Computed values

| compound | symmetry | case | functional | remark | result | experiment |
|---|---|---|---|---|---|---|
| SnGe5N8 | Pm | -1.2% biaxial strain in the (001) plane | PBEsol | - | V/N 13 A^3/atom | - |
| rubidium oxide RbO | Fm3̄m | - | PBEsol | - | V/N 22 A^3/atom | - |
| strontium titanium manganese oxide Sr₂TiMnO₆ | P4/mmm | - | PBEsol | not the ground state | calculated density 5.478 g/cm^3; average nearest-neighbor distance ⟨dNN⟩ 2.058 Å; a-axis length 3.852 Å; lattice parameter c 7.642 Å; Sr-site bond length averaged over the 12 nearest neighbours 2.716 Å | - |
| NaCdSb | P4/nmm | - | PET-OMAD-S (machine-learned potential) | - | lowest zone-center optical phonon frequency (negative if imaginary) 46.64 1/cm | - |
| ScInO3 | P63/mmc | - | r2SCAN | without LO-TO splitting | top zone-centre optical mode 652 1/cm | - |
| Ni2SeS | P-6m2 | +5.4% shear strain between [1-100] and [0001] | PBE | - | average nearest-neighbor distance ⟨dNN⟩ 2.367 Å; shortest S–neighbor distance in the first coordination shell 2.327 Å; maximum first-shell S–neighbour separation r_max 2.564 Å | - |
| Mg₃SeTe₂ | P3m1 | - | LDA | - | C13 29.39 GPa; C33 68.59 GPa; C44 10.99 GPa | - |
| potassium chromium chloride KCrCl₃ | Pm3̄m | - | PBEsol | - | total magnetic moment per atom 0.8 μB per atom | - |
| TlPbI3 | Cmcm | +4.5% shear strain between [001] and [100] | PBE | - | mean clamped-ion dielectric constant 6.190; zero-frequency electronic refractive index (directional average) 2.488 | - |
| Mg3ZnO4 | Pm-3m | +2.4% uniaxial strain along [111], other dimensions held | LDA+U | - | strain energy 5.297 meV per atom; longitudinal stress in uniaxial tension (+) or compression (−) 8.453 GPa | - |
| tungsten ruthenium iridium oxide WRu₂IrO₈ | Imm2 | pressurized to 10 GPa | rSCAN | - | mean density of states in a window of roughly ±0.4 eV centred on EF 0.358 states/eV per atom | - |
| zirconium tin sulfide ZrSnS₄ | - | freestanding sheet | LDA | doubtful: the gap is so narrow that the bands may be crossed or inverted | theoretical VBM–CBM gap 0.1 eV | - |
| scandium yttrium aluminum nitride ScY₂AlN₄ | P4mm | - | MACE-MPA-0 (machine-learned potential) | - | formation energy from the elements -1.5 eV per atom | - |
| In₄GaBN₆ | Cm | - | PET-MAD-S 1.6 (machine-learned potential) | - | lowest zone-center optical phonon frequency (negative if imaginary) 107.1 1/cm | - |
| KCaBr₂I | Pmma | - | HSE06@PBE | - | theoretical VBM–CBM gap 4.2 eV | - |
| MgCdSSe | R3m | uniaxial [0001] strain of +1.2% | PET-OMat-S (machine-learned potential) | without LO-TO splitting | top zone-centre optical mode 317 1/cm | - |
| KO3Br | R3m | - | PBE | without LO-TO splitting | top zone-centre optical mode 759 1/cm | - |
| PbGe₂Se₃ | P3̄m1 | keeping the PbSn₂Se₃ lattice | PET-MAD-S 1.6 (machine-learned potential) | - | lowest zone-center optical phonon frequency (negative if imaginary) -121.0 1/cm | - |
| 2H-carborundum | P6₃mc | uniaxial [11̄00] strain of -1.2% | EDIP (force field) | - | strain energy 1.842 meV per atom; longitudinal stress in uniaxial tension (+) or compression (−) -4.707 GPa | - |
| yttrium scandium aluminum nitride YSc₆AlN₈ | Pmm2 | - | PBE | - | formation energy from the elements -1.7 eV per atom | - |
| MnBiScTe4 | - | sheet | PBE | doubtful | CBM depth below vacuum 5.0 eV | - |
| CuAsF4 | Cmmm | at 8 GPa | r2SCAN | - | total magnetic moment per atom 0.0 μB per atom | - |
| wurtzite MgO | P63mc | - | GW (G₀W₀@PBE) | - | theoretical VBM–CBM gap 5.7 eV | MgO (Fm-3m): band gap 7.77 eV |
| hafnium zirconium niobium oxide Hf₂ZrNbO₈ | Amm2 | - | PBEsol | - | formation energy from the elements -3.3 eV per atom | - |
| cubic perovskite silver tantalate | - | (001) in-plane biaxial strain of -3% | GW (G₀W₀@PBE) | - | theoretical VBM–CBM gap 2.8 eV | - |
| Pb2SnGeS6 | Amm2 | - | PBEsol | - | calculated density 4.827 g/cm^3; average nearest-neighbor distance ⟨dNN⟩ 2.390 Å; a-axis length 7.382 Å; lattice constant b 6.972 Å; lattice parameter c 10.67 Å; Ge-site bond length averaged over the 4 nearest neighbours 2.239 Å | - |
| Mn3Fe3Sn2 | P-6m2 | +1% biaxial strain in the (0001) plane | PBE | - | total magnetic moment per atom 1.4 μB per atom | - |
| dhcp Al | P63/mmc | +2.25% shear strain between [1-100] and [11-20] | LDA | - | lowest zone-center optical phonon frequency (negative if imaginary) 81.30 1/cm | - |
| indium gallium aluminum nitride In₂GaAlN₄ | Cm | uniaxial [100] strain of +2.25%, laterally clamped | PET-OMAD-S (machine-learned potential) | - | strain energy 5.233 meV per atom; longitudinal stress in uniaxial tension (+) or compression (−) 5.620 GPa | - |
| CoAgSi2 | Pmc21 | -1% biaxial strain in the (100) plane | PBEsol | - | V/N 14 A^3/atom | - |
| Ti₂SSe₃ | - | freestanding sheet | PBEsol | doubtful | CBM depth below vacuum 5.7 eV | - |
| copper monoxide | - | freestanding sheet | PBE | - | average nearest-neighbor distance ⟨dNN⟩ 1.951 Å; out-of-plane distance between the outermost atoms 0.521 Å; a-axis length 3.866 Å; Cu-site bond length averaged over the 4 nearest neighbours 1.951 Å | - |